DFT results

r2SCAN+rVV10 predicts that an orthorhombic (Pca2_1) Hf₀.₅Zr₀.₅O₂(001) ferroelectric capacitor with Mo(110) electrodes at zero bias (8 cation planes thick, ordered alloy, bcc Mo strained to fit the film, abrupt single-domain model, polarization counted from cubic fluorite, with 1/2 N added for each outermost cation at its top interface, at the bottom electrode) (remark: this method missed its lab check; includes any change in the interface's bonding) has an n-type SBH difference between polarization states (away from minus toward the electrode) of 0.14 eV, a Φ_n(P away from electrode) − Φ_n(P toward electrode), scaled to a thick film of 0.14 eV and an effective charge-screening length l_eff of 0.011 angstrom.

r2SCAN+rVV10 predicts that an orthorhombic (Pca2_1) Hf₀.₅Zr₀.₅O₂(001) ferroelectric capacitor with W(110) electrodes at zero bias (8 cation planes thick, ordered alloy, bcc W strained to fit the film, abrupt single-domain model, polarization counted from cubic fluorite, with Al in place of all the outermost cations and 1/2 O removed for each outermost cation at its top interface, at the top electrode) (remark: this method missed its lab check; includes any change in the interface's bonding) has an n-type SBH difference between polarization states (away from minus toward the electrode) of 0.95 eV, a Φ_n(P away from electrode) − Φ_n(P toward electrode), scaled to a thick film of 0.99 eV and an effective charge-screening length l_eff of 0.080 angstrom.

PBEsol with a finer k-mesh on r2SCAN+rVV10 geometries gives a short-circuited Pt(111)/wurtzite Al₀.₆₇Sc₀.₃₃N(0001)/Pt(111) capacitor (8 cation planes thick, ordered alloy with zigzag chains of the rarer cation, fcc Pt strained to fit the film, abrupt single-domain model, with 1/3 N removed for each outermost cation at its top interface, at the top electrode) (remark: the same calculation in r2SCAN+rVV10 missed its lab check; a band edge may be pinned at the Fermi level; includes any change in the interface's bonding) an n-type SBH difference between polarization states (away from minus toward the electrode) of 1.21 eV.

PBEsol with a finer k-mesh on r2SCAN+rVV10 geometries gives a shorted capacitor of polar (Pca21) Hf0.5Zr0.5O2 (001) on Ti-ended TiN(111) and under W(110) (8 cation planes thick, ordered alloy, rock-salt TiN and bcc W strained to fit the film, abrupt single-domain model, polarization counted from cubic fluorite, at the top electrode) (remark: the same calculation in r2SCAN+rVV10 missed its lab check; includes any change in the interface's bonding) an n-type SBH difference between polarization states (away from minus toward the electrode) of -0.49 eV.

LDA on r2SCAN+rVV10 geometries gives ferroelectric t-PbTiO₃(001) (P4mm) between (001)-oriented platinum plates with no voltage across them (17 cation planes thick, ending in PbO, fcc Pt strained to fit the film, single domain, with Ba in place of all the outermost cations at its top interface, at the top electrode) (remark: the same calculation in r2SCAN+rVV10 missed its lab check; carriers spilled into the film in r2SCAN+rVV10, so barriers and fields reflect a pinned band edge, not the interface; an interface reacted; includes any change in the interface's bonding) an n-type SBH difference between polarization states (away from minus toward the electrode) of 1.41 eV.

RPBE on r2SCAN+rVV10 geometries predicts that an orthorhombic (Pca2_1) ZrO₂(001) ferroelectric capacitor with Ir(111) electrodes at zero bias (8 cation layers thick, fcc Ir strained to match the film, abrupt interfaces, single domain, polarization referenced to cubic fluorite) (remark: the same calculation in r2SCAN+rVV10 missed its lab check; the electrode is strained by up to 6.2%; includes any change in the interface's bonding) has an n-type SBH difference between polarization states (away from minus toward the electrode) of 0.26 eV.

RPBE on r2SCAN+rVV10 geometries gives a Pca2_1 Hf₀.₅Zr₀.₅O₂(111) ferroelectric capacitor with Rh(111) electrodes under short-circuit boundary conditions (monodomain ordered-alloy ferroelectric 6 cation layers thick, fcc Rh constrained to its in-plane lattice, abrupt interfaces, polarization with respect to Fm-3m fluorite) (remark: the same calculation in r2SCAN+rVV10 missed its lab check; includes any change in the interface's bonding) an n-type SBH difference between polarization states (away from minus toward the electrode) of -0.09 eV.

LDA on r2SCAN+rVV10 geometries predicts that a slab of hexagonal wurtzite Al₀.₇₅Sc₀.₂₅N(0001) in contact on both sides with the (0001) surface of short-circuited cobalt electrodes (t = 8 cation layers, cation-ordered alloy (minority species in zigzag chains), Co (hcp) lattice-matched to the film by straining the metal, abrupt monodomain model) (remark: the same calculation in r2SCAN+rVV10 missed its lab check; an electrode reconstructed; includes any change in the interface's bonding) has an n-type SBH difference between polarization states (away from minus toward the electrode) of -0.25 eV.